Simulation summary

monoclinic Ga9Ni13 (space group C2/m), r²SCAN geometry, b < c < a setting
functional: PBEsol + Boltzmann transport with a constant mean free path
remark: the same calculation in r2SCAN missed its lab check
apparent carrier density from the size of the mean Hall coefficient at 295 K: 26.3 ×10²² cm⁻³
Hall mobility at 295 K per nm of mean free path: 0.146 cm²/(V s)

dissociation of adsorbed CH3CCC(CH3)O into adsorbed CH3CCCCH3 and O on Mo(110)
functional: harmonic transition-state theory on optB88-vdW//rev-vdW-DF2
remark: the same calculation in rev-vdW-DF2 missed its lab check on barriers
log10 of the forward rate constant in s⁻¹ (200 °C): 11.0
log10 of the forward rate constant in s⁻¹ (300 °C): 11.3
log10 of the forward rate constant in s⁻¹ (400 °C): 11.6
log10 of the backward rate constant in s⁻¹ (300 °C, per site at unit coverages): -1.5
log10 of the reaction probability per collision from the gas (300 °C): 0.0

bare NiSi (010) substrate (Pnma axes, b < a, c), O atom (in OH; bonded to H, and to Si of the surface; accepting an H bond from O) of reacted H2O2 (split into 2 × OH (on Si)), surface coverage 0.89 nm⁻²
functional: r²SCAN ΔSCF on r²SCAN+rVV10 geometries
remark: not checked against measurements; the thin slab distorts; the surface is metastable, as it has a lower form; other products may be lower
core-level O 1s binding-energy shift (relative to O bonded to H and O in gaseous H2O2, after adding the adsorbate-free surface's work function): -4.12 eV
initial-state part of the O 1s shift (relative to O bonded to H and O in gaseous H2O2, after adding the adsorbate-free surface's work function): -0.66 eV
final-state (screening) part of the O 1s shift (relative to O bonded to H and O in gaseous H2O2, after adding the adsorbate-free surface's work function): -3.46 eV

the reaction CoCl2* + H* → CoCl* + HCl* on Co/Si-terminated CoSi2(110)
functional: RPBE//rev-vdW-DF2
activation barrier from the separately adsorbed reactants: 1.25 eV

stack of α-In2Se3 (fourfold side down), α-In2Se3 (fourfold side up) and α-In2Se3 (fourfold side down) (bottom to top) in AbBcA CbAaC BcCaB stacking, stacking listed bottom to top, anions in uppercase
functional: LDA
remark: not checked against measurements
spacing between the facing atomic planes of layers 1 and 2 (from the bottom): 2.786 Å
spacing between the facing atomic planes of layers 2 and 3 (from the bottom): 2.890 Å

clean Si(001)-(2×1) surface, band of the bend of CH bonded to three Si (2 modes per cell) at the reacting site after the step PH3(g) → PH2* + H* (at the two atoms of one dimer (bare Si and bare C)), lateral cell size 2.4 nm²
functional: GGA-PBEsol
remark: not checked against measurements; the product may have lower forms; rough, from few k-points
infrared intensity (per cell, summed over both in-plane directions): 67 km/mol

baddeleyite-type HfO2, Ba replacing Hf, overall spin moment 1 μB when the defect charge is -1, 0 μB when it is -2
functional: HISS
remark: one charge is never the lowest (negative U); the host also self-traps holes; such values missed their lab check
vertical emission energy if radiative (hole capture at charge -2): 0.61 eV
vertical photoionization energy (hole release from charge -1): 3.78 eV

H-terminated Si0.5Ge0.5(100)-(2×1) with one H per dimer atom, etch step (*Si)2SiF2 + HF(g) → (*Si)SiF3 + *SiH (HF breaking the Si-Si back bond; once the site has reacted with 1 HF), Si site with initial bond lengths Si–F 1.60 and 1.61 Å, Si–Si 2.34 and 2.35 Å, cleavage of the 2.35 Å bond, 1.22 nm² surface cell
functional: transition-state theory on HSE06-D3(BJ)//r²SCAN+rVV10
remark: r2SCAN+rVV10 missed its lab check on barriers; a lower path may exist; one random arrangement of the alloy
log10 of the rate of crossing the barrier in s⁻¹ (from the gas at 1 Torr, per free site, 25 °C): -20.3
log10 of the rate of crossing the barrier in s⁻¹ (from the gas at 1 Torr, per free site, 250 °C): -10.3
log10 of the rate of crossing the barrier in s⁻¹ (from the gas at 1 Torr, per free site, 600 °C): -4.9
log10 of the rate constant of crossing the barrier in s⁻¹ (from the adsorbed state, 25 °C): -14.8
log10 of the rate constant of crossing the barrier in s⁻¹ (from the adsorbed state, 250 °C): -3.3

NH2/H-terminated AlN(10-10) (one NH2 per surface Al, one H per surface N), reaction N-AlMe2* + H → N-AlMe(CH2)* + H2 (hydrogen abstraction by a radical; following N-H* + AlMe3 → N-AlMe2* + CH4; the grafted Al is bonded to one N and one NH2 of the surface), periodic cell with a 0.93 nm² cross section
functional: r²SCAN+rVV10
remark: charges from the smooth valence density
Bader charge of the reacting C atom at the transition state: -0.70 e

orthorhombic LuSi (space group Cmcm), Si vacancy
functional: r²SCAN + transition-state theory with r²SCAN vibrations
remark: this method missed its lab check on diffusion in compounds; a lower path may exist
log10 of the defect's own diffusion coefficient in cm²/s at 300 °C (along b): -37.1

cubic GaSb (space group F-43m), coherent twin interface on the (111) plane, rotation-type twin, normal tensile strain ε_⊥ = 3%, enthalpy at the fixed stress of that strain
functional: PBEsol on r²SCAN geometries
step in an electron's potential energy across the fault (going towards the cation face): -0.012 eV

amorphous TiO2 with 4.1 OH/nm², reaction [C4H9S]* + MoO2Cl2 → Cl* + [C4H9S]MoO2Cl at a full inhibitor layer of butanethiol (bound by BuSH + OH* → C4H9S* + H2O; 2.7 per nm²), less one molecule per cell,, 1.46 nm² surface unit cell, gas-phase pressure of 10 Pa
functional: transition-state theory on HSE06-D3(BJ)//r²SCAN+rVV10
remark: not checked against measurements; no saddle was found; one patch of a glass that a learned potential made; the products lie above the transition state; with estimated vibrations
log10 of the reaction probability per collision (400 °C): 0.0

gaseous In(dmap), dmap: 1-dimethylamino-2-propoxo
functional: ωB97M-V//PBE0-D3(BJ)
ground-state spin multiplicity: 1

Sc-doped wurtzite AlN with Sc on 25% of cation sites, (0001) epitaxial film, biaxial strain of +3%, alloy modelled by one Al36Sc12N48 SQS, spatially uniform P reversal passing through hexagonal BN-like layers
functional: HSE06 on r²SCAN+rVV10 geometries
calculated band gap (at the transition state): 2.91 eV

cubic O3Y2 (space group Ia-3), Mg at an interstitial site, in the energetically most favorable arrangement on its migration route
functional: r²SCAN
remark: a rival form or path lies close; not checked against measurements
relaxation volume (charge +2, Fermi level at the valence band top): 10.5 Å³
relaxation volume (charge +2, Fermi level at the conduction band bottom): 19.2 Å³

IrO2 (space group P42/mnm), W on Ir's site, rich limits set by the pure elements or spontaneous vacancies, ignoring other compounds
functional: r²SCAN
remark: not checked against measurements
solution energy (Ir-rich, W from bulk W): -3.58 eV
solution energy (O-rich, W from bulk W): -6.43 eV

gas-phase ion-pair formation e⁻ + SeMe(NHMe) → Se(NHMe)⁺ + CH3⁻ + e⁻
functional: r²SCAN-D4//ωB97X-D3(BJ)
remark: not checked against measurements
thermochemical threshold energy at 0 K: 10.30 eV

4H-CSi, Pt replacing Si, 4H polytype, Si(h) site, q = +2, no phonon-carrier scattering, defect concentration 1×10²⁰ cm⁻³, directionally averaged
functional: r²SCAN + T-matrix and Boltzmann transport
remark: this method missed its lab check on dopants that give free carriers; the defect's scattering is probably a little low
reduction of the lattice thermal conductivity at 300 K: 68 %
added thermal resistivity at 300 K: 5.0 m K/kW

isolated Co⁰–Ba⁰ atom pair, lowest electronic state found, head-on collision, vs. center-of-mass energy
functional: scalar-relativistic MP2
remark: not checked against measurements; far from CCSD(T), as second order isn't enough
distance of closest approach (at 3 eV): 1.577 Å
distance of closest approach (at 10 eV): 1.470 Å
distance of closest approach (at 30 eV): 1.303 Å

O-site N in amorphous In-Ga mixed oxide ([In]:[Ga] = 1:5), O site originally coordinated by three Ga at 1.84, 1.84 and 1.92 Å, Fermi level at the CBM, relative to ½N2 and ½O2
functional: HISS
remark: a learned potential made the glass; not checked against measurements, and a related check on crystals missed; one site in one model; includes a lasting rearrangement of the glass
formation energy (charge +1): 5.95 eV

formation of [Co(C3H4N2)2(H2O)4]²⁺ from [Co(C3H4N2)(H2O)5]²⁺ and C3H4N2 in aqueous solution with release of H2O, ligand, in any protonation state: pyrazole
functional: LC-ωPBE-D3(BJ)/SMD//B3LYP-D4 with no outer waters
remark: the same calculation in ωB97M-V/SMD missed its lab check; the method's mean absolute error on like measurements is 8.8 log units
log10 of the binding constant at 25 °C: 2.5

cubic CaF2, Sn replacing Ca
functional: HSE
remark: the host's gap may be too narrow
transition level above valence band (+2/0): 4.39 eV
transition level below conduction band (+2/0): 5.05 eV
transition level above valence band (0/-2): 8.31 eV
transition level below conduction band (0/-2): 1.14 eV
transition level above valence band (-2/-3): 8.48 eV
transition level below conduction band (-2/-3): 0.96 eV

rocksalt-structured Al0.67Sc0.33N with substitutional Ga at a cation fraction of 16.7%, fully relaxed, single Al24Sc16Ga8N48 SQS
functional: r²SCAN+rVV10
mean Bader charge of Al: 2.52 e
mean Bader charge of Sc: 1.90 e
mean Bader charge of Ga: 1.71 e
mean Bader charge of N: -2.18 e

(2,4-dimethylpentadienyl)(ethylcyclopentadienyl)ruthenium adsorbed on β-Si3N4(0001) with 6.0 NH2 and 6.0 NH per nm², intact molecule, surface coverage 0.67 nm^-2
functional: rev-vdW-DF2//r²SCAN+rVV10
remark: not checked against measurements
adsorption energy (negative if bound): -0.62 eV

clean (111) surface of rhodium, C atom (in C2H6Al; bonded to 3 H and Al, and to Rh of the surface) of reacted AlHMe2 (split into C2H6Al (on Rh) and H (on Rh)), surface coverage 1.01 nm⁻²
functional: PBEsol ΔSCF on r²SCAN+rVV10 geometries
remark: not checked against measurements; other products may be lower
core-level C 1s binding-energy shift (relative to C bonded to 3 H and Al in gaseous AlHMe2, after adding the adsorbate-free surface's work function): -0.95 eV

amorphous oxide with a metal composition of In:Ga:Zn = 4:1:1, O atom (bonded to 3 In; 3.09 Å from the defect) at an O vacancy holding two H (charge 0; as two H on metals; the missing O was bonded to 3 In and 1 Zn; nearest metals In at 2.1 Å, In at 2.1 Å, In at 2.1 Å, In at 3.3 Å and In at 3.8 Å)
functional: LAK on r²SCAN geometries
remark: such values missed their lab check; a learned potential made the glass; includes a lasting rearrangement of the glass
quadrupole coupling C_Q of ¹⁷O: 2.38 MHz

the reaction SiCl3CH3* → SiCl2CH3* + Cl* on Cu(111)
functional: harmonic transition-state theory on rev-vdW-DF2
remark: this method missed its lab check on barriers
log10 of the forward rate constant in s⁻¹ (200 °C): 3.7
log10 of the forward rate constant in s⁻¹ (300 °C): 5.3
log10 of the forward rate constant in s⁻¹ (400 °C): 6.4
log10 of the backward rate constant in s⁻¹ (300 °C, per site at unit coverages): 0.6
log10 of the reaction probability per collision from the gas (300 °C): -7.5

orthorhombic Hf0.5Zr0.5O2 between W(001) electrodes with 6.0 more O per nm², W atom (bonded to 4 O at 1.95 to 2.09 Å and 3 W at 2.67 to 3.29 Å; bonded to the added O; in the electrode's outer plane that the polarization points away from) at interstitial O (in the electrode's outer plane that the polarization points away from) in a stack
functional: r²SCAN ΔSCF
remark: atoms' shifts narrowly missed their lab check; one small model of the interface; the stack has a lower, rebuilt form
core-level W 4f7/2 binding energy (from the Fermi level, calibrated to one measured line): 32.49 eV
core-level W 4f binding-energy shift (relative to the mean line inside the electrode without the defect): 1.50 eV

ionizing electron collision that splits a free CuCl molecule to give Cl + Cu⁺ + 2e
functional: CCSD(T)//ωB97X-D3(BJ)
remark: not checked against measurements
thermochemical threshold energy at 0 K: 11.48 eV

the reaction CH3CH2CH3* → CH3CHCH3* + H* on Si/Ti-terminated C54-TiSi2(131) (axes a < b < c)
functional: optB88-vdW//rev-vdW-DF2
remark: not checked against measurements
reaction energy (each species adsorbed separately): 0.30 eV

non-crystalline InGaZnO4, In atom (neighbours O at 2.10, 2.11, 2.13, 2.17 and 2.21 Å; nearest metal Zn at 3.16 Å; 5.15 Å from the defect) at an O vacancy holding one H (charge 0; as H on metal; the missing O was bonded to 1 In, 1 Ga and 1 Zn; nearest metals In at 1.9 Å, Zn at 2.0 Å, Ga at 2.3 Å, In at 2.8 Å and In at 3.5 Å)
functional: HSE06 on r²SCAN geometries
remark: not checked against measurements; a learned potential made the glass; it may ionize in a larger cell; this method's Ga and In couplings were 30 to 70% too small in two measured radicals; the isotropic part lacks core polarization; this form is never the stable one in HSE06
isotropic ¹¹⁵In hyperfine coupling: 157 MHz
principal ¹¹⁵In hyperfine value (smallest in size): 155 MHz
principal ¹¹⁵In hyperfine value (middle in size): 155 MHz
principal ¹¹⁵In hyperfine value (largest in size): 161 MHz

bare TiN(100), ordered monolayer of the thiol C2H6S (R-SH → RS* + ½ H2, R = ethyl), 3.2 molecules per nm², 2 per cell
functional: BEEF-vdW on rev-vdW-DF2 geometries
remark: not checked against measurements
reaction energy per molecule (from the uncoated surface and the gas, negative if favourable): -0.95 eV
work function of the uncoated surface: 3.14 eV